Calculated properties

Compound & Space group & Functional & Result \\
\hline
V12InAl3 & Pmmm & r²SCAN & N_3d(EF) of V in states/(eV·V atom) 0.96; N_5s(EF) of In in states/(eV·In atom) 0.022; N_5p(EF) of In in states/(eV·In atom) 0.30; N_3p(EF) of Al in states/(eV·Al atom) 0.25 \\
Al3Pt2IrZr3 & P-62m, no. 189 & r²SCAN & N_4d(EF) of Zr in states/(eV·Zr atom) 0.89; N_5d(EF) of Ir in states/(eV·Ir atom) 0.31; N_5d(EF) of Pt in states/(eV·Pt atom) 0.23; N_3p(EF) of Al in states/(eV·Al atom) 0.41 \\
InPd4Nb & C2/m, no. 12 & r²SCAN & N_4d(EF) of Nb in states/(eV·Nb atom) 1.27; N_4d(EF) of Pd in states/(eV·Pd atom) 0.25; N_5s(EF) of In in states/(eV·In atom) 0.059; N_5p(EF) of In in states/(eV·In atom) 0.28 \\
Ga4RhMg3 & C2/m, no. 12 & r²SCAN & N_4d(EF) of Rh in states/(eV·Rh atom) 0.35; N_4s(EF) of Ga in states/(eV·Ga atom) 0.064; N_4p(EF) of Ga in states/(eV·Ga atom) 0.31 \\
Ru6Ta7B8 & P6/m, no. 175 & r²SCAN & N_5d(EF) of Ta in states/(eV·Ta atom) 0.58; N_4d(EF) of Ru in states/(eV·Ru atom) 0.64; N_2p(EF) of B in states/(eV·B atom) 0.096 \\
Au5Ag2Pd5 & C2/m, no. 12 & r²SCAN & N_4d(EF) of Pd in states/(eV·Pd atom) 0.49; N_4d(EF) of Ag in states/(eV·Ag atom) 0.064; N_5d(EF) of Au in states/(eV·Au atom) 0.12 \\
CuNiSr2N & P4/mmm, no. 123 & r²SCAN & N_4d(EF) of Sr in states/(eV·Sr atom) 0.43; N_3d(EF) of Ni in states/(eV·Ni atom) 0.64; N_3d(EF) of Cu in states/(eV·Cu atom) 0.031; N_2p(EF) of N in states/(eV·N atom) 0.37 \\
ZnNiY2Si2 & Pmm2, no. 25 & r²SCAN & N_4d(EF) of Y in states/(eV·Y atom) 0.73; N_3d(EF) of Ni in states/(eV·Ni atom) 0.56; N_3d(EF) of Zn in states/(eV·Zn atom) 0.015; N_3p(EF) of Si in states/(eV·Si atom) 0.33 \\
Ba4Sn5Ge2 & P2/m & r²SCAN & N_5d(EF) of Ba in states/(eV·Ba atom) 0.55; N_5s(EF) of Sn in states/(eV·Sn atom) 0.051; N_5p(EF) of Sn in states/(eV·Sn atom) 0.42; N_4s(EF) of Ge in states/(eV·Ge atom) 0.073; N_4p(EF) of Ge in states/(eV·Ge atom) 0.36 \\
Zn3TaHf4 & P4/mmm, no. 123 & r²SCAN & N_5d(EF) of Hf in states/(eV·Hf atom) 0.80; N_5d(EF) of Ta in states/(eV·Ta atom) 0.92; N_3d(EF) of Zn in states/(eV·Zn atom) 0.015 \\
La6Ir3Cu & P21/m & r²SCAN & N_5d(EF) of La in states/(eV·La atom) 0.67; N_4f(EF) of La in states/(eV·La atom) 0.064; N_5d(EF) of Ir in states/(eV·Ir atom) 0.10; N_3d(EF) of Cu in states/(eV·Cu atom) 0.051 \\
Ag6Zn7 & R-3m & r²SCAN & N_4d(EF) of Ag in states/(eV·Ag atom) 0.030; N_3d(EF) of Zn in states/(eV·Zn atom) 0.005 \\
Ca2MnAu4Ga3 & P-4m2 & r²SCAN & N_3d(EF) of Ca in states/(eV·Ca atom) 0.40; N_3d(EF) of Mn in states/(eV·Mn atom) 0.32; N_5d(EF) of Au in states/(eV·Au atom) 0.095; N_4s(EF) of Ga in states/(eV·Ga atom) 0.053; N_4p(EF) of Ga in states/(eV·Ga atom) 0.59 \\
PdCo2La4 & I-42d, no. 122 & r²SCAN & N_5d(EF) of La in states/(eV·La atom) 0.30; N_4f(EF) of La in states/(eV·La atom) 0.036; N_3d(EF) of Co in states/(eV·Co atom) 0.17; N_4d(EF) of Pd in states/(eV·Pd atom) 0.048 \\
Mg5Pd2Ga5 & C2/m & r²SCAN & N_4d(EF) of Pd in states/(eV·Pd atom) 0.14; N_4s(EF) of Ga in states/(eV·Ga atom) 0.066; N_4p(EF) of Ga in states/(eV·Ga atom) 0.40 \\
K2NaCu2Br6 & C2/m & r²SCAN+U+rVV10 & N_3d(EF) of Cu in states/(eV·Cu atom) 0.67; N_4p(EF) of Br in states/(eV·Br atom) 0.24 \\
Zn3Pt13 & Amm2, no. 38 & r²SCAN & N_5d(EF) of Pt in states/(eV·Pt atom) 1.03; N_3d(EF) of Zn in states/(eV·Zn atom) 0.012 \\
Ag3Pt7 & Amm2, no. 38 & r²SCAN & N_5d(EF) of Pt in states/(eV·Pt atom) 1.22; N_4d(EF) of Ag in states/(eV·Ag atom) 0.15 \\
V5B2Sb & I4/mcm, no. 140 & r²SCAN & N_3d(EF) of V in states/(eV·V atom) 0.61; N_2p(EF) of B in states/(eV·B atom) 0.043; N_5s(EF) of Sb in states/(eV·Sb atom) 0.006; N_5p(EF) of Sb in states/(eV·Sb atom) 0.023 \\
TiZrSb & Pnma, no. 62 & r²SCAN & N_4d(EF) of Zr in states/(eV·Zr atom) 0.59; N_3d(EF) of Ti in states/(eV·Ti atom) 0.77; N_5s(EF) of Sb in states/(eV·Sb atom) 0.005; N_5p(EF) of Sb in states/(eV·Sb atom) 0.041 \\
Al4Zr5 & P6_3/mcm, no. 193 & r²SCAN & N_4d(EF) of Zr in states/(eV·Zr atom) 0.94; N_3p(EF) of Al in states/(eV·Al atom) 0.26 \\
InCo2Np2 & P4/mbm, no. 127 & r²SCAN & N_6d(EF) of Np in states/(eV·Np atom) 0.36; N_5f(EF) of Np in states/(eV·Np atom) 1.13; N_3d(EF) of Co in states/(eV·Co atom) 0.69; N_5s(EF) of In in states/(eV·In atom) 0.020; N_5p(EF) of In in states/(eV·In atom) 0.33 \\
Ag3Y2Ca & P4/mmm, no. 123 & r²SCAN & N_3d(EF) of Ca in states/(eV·Ca atom) 0.47; N_4d(EF) of Y in states/(eV·Y atom) 0.93; N_4d(EF) of Ag in states/(eV·Ag atom) 0.055 \\
Au4PtPd3 & I4/mmm, no. 139 & r²SCAN & N_4d(EF) of Pd in states/(eV·Pd atom) 0.66; N_5d(EF) of Pt in states/(eV·Pt atom) 0.74; N_5d(EF) of Au in states/(eV·Au atom) 0.16 \\